Calculations on the FeSr2O3F(0 0 1) surface (space group P4/nmm) (F termination above Sr, from the bulk band edges) with HSE06 yield an electron affinity χ of 0.76 eV.